{"formula": "triclinic NaSeO4", "sg": "No. 2", "xc": "r2SCAN meta-GGA", "conduction-band effective mass [mₑ]": 1.04}
{"formula": "rhombohedral SnGe3Se2Te2", "sg": "No. 160", "xc": "N12", "conduction-band effective mass [mₑ]": 0.36}
{"formula": "rhombohedral Ba2BiTaO6", "case": "P = 6 GPa", "xc": "DFT (PBEsol)", "conduction-band effective mass [mₑ]": 0.48}
{"formula": "orthorhombic YHfNO2", "sg": "No. 24", "case": "P = 20 GPa", "xc": "HSE06 hybrid DFT", "conduction-band effective mass [mₑ]": 0.52}
{"formula": "monoclinic C3H6O", "sg": "No. 14", "case": "P = 1.5 GPa", "xc": "r²SCAN+rVV10", "conduction-band effective mass [mₑ]": 2.85}
{"formula": "Mg2Al2Se5", "sg": "P-3m1", "case": "+4.5% shear strain between [1-100] and [0001]", "xc": "r²SCAN+D3(BJ)", "conduction-band effective mass [mₑ]": 0.21}
{"formula": "C4H8N10O8", "sg": "P-1", "case": "-0.8% biaxial strain in the (010) plane", "xc": "DFT-LDA", "remark": "doubtful", "conduction-band effective mass [mₑ]": 4.52}
{"formula": "hexagonal K2NbVS4", "sg": "No. 187", "xc": "HSE06 hybrid DFT", "remark": "doubtful", "conduction-band effective mass [mₑ]": 0.40}
{"formula": "InAlB2N4", "sg": "I-42m", "xc": "r2SCAN meta-GGA", "conduction-band effective mass [mₑ]": 0.34}
{"formula": "BaCa3Ge4O12", "sg": "Pm", "case": "-3.6% biaxial strain in the (100) plane", "xc": "DFT (PBEsol)", "conduction-band effective mass [mₑ]": 0.40}
{"formula": "rhombohedral NaBrF6", "sg": "No. 166", "xc": "DFT-LDA", "remark": "doubtful", "conduction-band effective mass [mₑ]": 2.27}
{"formula": "monoclinic C4H8N2S2", "sg": "No. 15", "case": "P = 6 GPa", "xc": "HSE06+D3", "conduction-band effective mass [mₑ]": 1.56}
{"formula": "orthorhombic InAl3As3P", "sg": "No. 38", "xc": "AK13", "remark": "doubtful", "conduction-band effective mass [mₑ]": 0.35}
{"formula": "rhombohedral Hg2Cd5S4Se3", "sg": "No. 160", "xc": "r2SCAN meta-GGA", "conduction-band effective mass [mₑ]": 0.07}
{"formula": "anatase TiO2", "sg": "No. 141", "xc": "rev-vdW-DF2", "conduction-band effective mass [mₑ]": 0.58, "experiment": "electron mass = 1 m_e (anatase, approximate)"}
{"formula": "cubic KBaBi", "sg": "No. 216", "xc": "HSE06 hybrid DFT", "conduction-band effective mass [mₑ]": 0.19}
{"formula": "rhombohedral CsCdN3O6", "sg": "No. 146", "xc": "DFT (PBEsol)", "remark": "doubtful", "conduction-band effective mass [mₑ]": 7.52}
{"formula": "Al3B4N7", "sg": "R3m", "case": "+1% uniaxial strain along [11-20], other dimensions held", "xc": "DFT (PBEsol)", "remark": "doubtful", "conduction-band effective mass [mₑ]": 0.42}
{"formula": "wolframite-type GaTaO4", "case": "+3% (001) biaxial strain", "xc": "DFT (PBEsol)", "conduction-band effective mass [mₑ]": 0.91}
{"formula": "trigonal Sn2Cd6S7Se", "sg": "No. 156", "xc": "GLLB-SC", "conduction-band effective mass [mₑ]": 0.36}
{"formula": "cubic LiLuPtGe", "sg": "No. 216", "xc": "HSEsol", "conduction-band effective mass [mₑ]": 5.64}
{"formula": "beta-WO3", "sg": "No. 60", "xc": "DFT (PBEsol)", "conduction-band effective mass [mₑ]": 0.36, "experiment": "WO3 (P21/c): electron mass = 0.9 m_e (298 K, approximate value)"}
{"formula": "rhombohedral Mg2Zn2S3Te", "sg": "No. 160", "xc": "r2SCAN meta-GGA", "conduction-band effective mass [mₑ]": 0.21}
{"formula": "C10H5ClSe3", "sg": "P-1", "xc": "r²SCAN+D3(BJ)", "conduction-band effective mass [mₑ]": 2.25}